Crystal; Symmetry; Case; Functional; Mean atomic volume [Å3/atom]
CaLaY2Te4; No. 74; Imma order with 46% unlike pairs; TM; 30
W3ZrS7Te; No. 156; +0.8% biaxial strain in the (0001) plane; rev-vdW-DF2; 20
MgYAu2; No. 123; -; HSE06; 21
AlB4P5; Imm2; -; PBEsol; 13